Simulation summary

NaLi2MoF6 [R-3], O substituting for F, 1 in 24 by r2SCAN meta-GGA -> computed HOMO-LUMO gap 0.834 eV
Al8AsSb7 [P3m1], Cd substituting for Al (site 6 of 8), 1 in 32 by GGA-PBEsol (remark: doubtful: the moment doesn't fit the electron count, so bands are partly filled on this k-mesh) -> computed HOMO-LUMO gap 0.000 eV
monoclinic ordered Ge₀.₂₅Si₀.₇₅ [Pm], Bi_Ge (next to 3 Ge and 1 Si), 1-in-8 replacement by GGA-PBEsol -> computed HOMO-LUMO gap 0.000 eV
Hg10SSeTe8 [P1], Sb substituting for Te (site 7 of 8), 1 in 16 by GGA-PBEsol (remark: doubtful: the moment doesn't fit the electron count, so bands are partly filled on this k-mesh) -> computed HOMO-LUMO gap 0.000 eV
triclinic ordered Mg₀.₂₅Cd₀.₅Zn₀.₂₅O [P1], V_Zn×, 32-site supercell by r²SCAN0 -> computed HOMO-LUMO gap 1.384 eV, total magnetization of the cell 2 Bohr magnetons, max. atomic spin moment ms 0.711 Bohr magnetons
Sr3Cd2P4 [C2/m], Si substituting for P (8-fold site), 1 in 16 by HSE06 hybrid DFT -> computed HOMO-LUMO gap 0.000 eV
Cs2GeP2 [Ibam], Sb substituting for Ge, 1 in 6 by DD-r²SCANH -> computed HOMO-LUMO gap 1.131 eV, total magnetization of the cell 1 Bohr magnetons, max. atomic spin moment ms 0.125 Bohr magnetons
orthorhombic SnSrS₂ [Pmc2₁], Br_S (next to 4 Sn and 2 Sr), 1-in-16 replacement by DFT-LDA -> computed HOMO-LUMO gap 0.000 eV
trigonal Zn₂TlCsSb₂ [P-3m1], Zn_Sb×, 24-site supercell by WC (remark: doubtful: the moment doesn't fit the electron count, so bands are partly filled on this k-mesh) -> computed HOMO-LUMO gap 0.000 eV
orthorhombic RuY₃O₇ [C222₁], Zr_Y (6-fold site), 1-in-12 replacement by BEEF-vdW (remark: not the ground state; doubtful: the moment doesn't fit the electron count, so bands are partly filled on this k-mesh) -> computed HOMO-LUMO gap 0.000 eV
tetragonal ZrSe₂ [P4/nmm], Sb_Se (8-fold site), 1-in-16 replacement by N12 (remark: doubtful: it relaxed to a cell whose proportions differ from the given one's by over 8%) -> computed HOMO-LUMO gap 0.000 eV
H2HgNCl [Pmma], neutral N interstitial, 40-atom cell by HISS -> computed HOMO-LUMO gap 3.323 eV, total magnetization of the cell 1 Bohr magnetons, max. atomic spin moment ms 0.190 Bohr magnetons
monoclinic ordered CdSnP₀.₅As₁.₅ [C2] by DFT-LDA (remark: doubtful: the k-points may have missed a band edge, or a crossing of bands) -> computed HOMO-LUMO gap 0.118 eV
monoclinic GaIn₆As₅Sb₂ [Cm] by HSE06 hybrid DFT -> computed HOMO-LUMO gap 0.093 eV
monoclinic Sn₂PbMgTe₄ [P2/m], Sb_Sn (site 1 of 2), 1-in-8 replacement by OFR2 -> computed HOMO-LUMO gap 0.000 eV
triclinic ordered InP₀.₂₅As₀.₅Sb₀.₂₅ [P1] by HSE06 hybrid DFT -> computed HOMO-LUMO gap 0.137 eV
PbSnSTe [P-1] by r²SCAN+SOC -> computed HOMO-LUMO gap 0.000 eV
HgSnAs2 [I-42d] by mBEEF -> computed HOMO-LUMO gap 0.000 eV
monoclinic IrLi₂Na₂O₄ [C2/m], V_O× (3-fold site), 27-site supercell by HSE06 hybrid DFT -> computed HOMO-LUMO gap 1.341 eV, total magnetization of the cell 3 Bohr magnetons, max. atomic spin moment ms 0.723 Bohr magnetons
tetragonal VLi₂GeO₅ [P4/nmm] by HSE06 hybrid DFT -> computed HOMO-LUMO gap 3.500 eV, max. atomic spin moment ms 0.776 Bohr magnetons
trigonal ZnCd₂SeTe₂ [P3m1], Sb_Te (site 3 of 4), 1-in-16 replacement by r2SCAN meta-GGA (remark: doubtful: the moment doesn't fit the electron count, so bands are partly filled on this k-mesh) -> computed HOMO-LUMO gap 0.000 eV
CsFeF4 [Pbcm], Co substituting for Fe, 12.5% Co by HSE06 hybrid DFT (remark: not the ground state) -> computed HOMO-LUMO gap 3.370 eV, total magnetization of the cell 39 Bohr magnetons, max. atomic spin moment ms 4.248 Bohr magnetons
monoclinic ordered MoSSe₀.₇₅Te₀.₂₅ [Cm], Teᵢ×, 24-site supercell by rVV10 -> computed HOMO-LUMO gap 0.000 eV
cubic TcCa₂LiH₆ [Fm-3m], Mo_Tc, 1-in-4 replacement by HSE06 hybrid DFT -> computed HOMO-LUMO gap 1.367 eV, total magnetization of the cell 1 Bohr magnetons, max. atomic spin moment ms 0.757 Bohr magnetons
triclinic SnCdSe₂ [P-1], V_Cd× (site 1 of 2), 24-site supercell by PBEsol+D3(BJ) -> computed HOMO-LUMO gap 0.000 eV
monoclinic SrGe₂O₅ [C2/c], Rb_Sr, 1-in-4 replacement by DD-r²SCANH -> computed HOMO-LUMO gap 3.663 eV, total magnetization of the cell 1 Bohr magnetons, max. atomic spin moment ms 0.806 Bohr magnetons
orthorhombic IrGeP [Pmn2₁], Ge_Ir×, 24-site supercell by GGA-PBEsol -> computed HOMO-LUMO gap 0.000 eV
orthorhombic GeSi₁₁ [Fmm2], In_Si (site 6 of 8), 1-in-33 replacement by HSE06 hybrid DFT -> computed HOMO-LUMO gap 0.000 eV
monoclinic Sn₃TiS₅Se₃ [Pm] by vdW-DF-cx -> computed HOMO-LUMO gap 0.000 eV
triclinic CuLi₆B₄O₁₀ [P1], V_Li× (site 2 of 6), 42-site supercell by HSE06 hybrid DFT -> computed HOMO-LUMO gap 2.032 eV, total magnetization of the cell 1 Bohr magnetons, max. atomic spin moment ms 0.746 Bohr magnetons
Cd2GeAs4 [Pnma], Mn substituting for Ge, 1 in 4 by optB88-vdW (remark: doubtful: the moment doesn't fit the electron count, so bands are partly filled on this k-mesh) -> computed HOMO-LUMO gap 0.000 eV
trigonal ordered Rb₀.₅K₀.₅SnBi [P3m1] by r2SCAN meta-GGA -> computed HOMO-LUMO gap 0.153 eV